First-principles data

Calculations on I4/mcm CuAl2(101) on Fm-3m NiO(100) with r2SCAN+rVV10 (remark: this method failed a lab check: work of separation) yield a work of separation of 1.78 J m-2.
With r2SCAN+rVV10, we obtain for Au(001) on a HfN(001) substrate a work of separation of 2.84 J m-2, a work of adhesion (lesser of the work of separation and twice the metal surface energy) of 2.79 J m-2 and a film–substrate separation of 2.31 Å.
With r2SCAN+rVV10, we obtain for cubic ZnS(100) grown on tetragonal Cu2ZnGeS4(001) a work of separation of 1.45 J m-2, a shortest distance across the interface of 2.25 Å and an interface dipole barrier of 0.74 eV.
Calculations on Cmc21 BaZnF4(010) on Pnma SrHfO3(001) with r2SCAN+rVV10 yield a work of separation of 1.44 J m-2, a shortest distance across the interface of 1.88 Å and an interface dipole barrier of -0.33 eV.
Calculations on orthorhombic YF3(010) grown on cubic SiC2N4(100) with r2SCAN+rVV10 yield a work of separation of 0.78 J m-2, a shortest distance across the interface of 1.65 Å and an interface dipole barrier of -1.72 eV.
With r2SCAN+rVV10, we obtain for I4/m Ti5Se4(110) on P4/nmm BiOI(001) (remark: this method failed a lab check: work of separation) a work of separation of 0.34 J m-2.
Calculations on hexagonal TaSi2(0001) grown on hexagonal NbB2(0001) with r2SCAN+rVV10 yield a work of separation of 5.22 J m-2, a shortest distance across the interface of 2.49 Å and a ΔΦ (film relative to the substrate) of -0.31 eV.
Calculations on hexagonal TaB2(0001) grown on 1T'-MoTe2(001) with r2SCAN+rVV10 yield a work of separation of 1.80 J m-2, a shortest distance across the interface of 2.72 Å and a ΔΦ (film relative to the substrate) of 0.14 eV.